Crystal & Space group & Case & Functional & Result \\
\hline
monoclinic Sn$_{4}$Sr$_{3}$Zn$_{2}$ & C2/m & (110) slab, 8.7 Å thick film & r2SCAN+D3(BJ)-ATM & density of states N(E) averaged over approximately E$_{F}$ ± 0.2 eV 0.451 states/eV per atom \\
tetragonal Cr$_{2}$MoW$_{3}$ & P4/mmm & (101) slab, 11.6 Å thick film & BLYP & density of states N(E) averaged over approximately E$_{F}$ ± 0.2 eV 0.939 states/eV per atom \\
tetragonal FeNb$_{2}$ & I4/mmm & (100) slab, 6.2 Å thick film & HSE06 & density of states N(E) averaged over approximately E$_{F}$ ± 0.2 eV 0.702 states/eV per atom; near-E$_{F}$ spin polarization -11.76 %; maximum spin magnetic moment on a single atom 3.308 Bohr magnetons \\
tetragonal CuNb$_{2}$ & I4/mcm & (101) slab, 5.7 Å thick film & v2-sregTM & density of states N(E) averaged over approximately E$_{F}$ ± 0.2 eV 1.199 states/eV per atom \\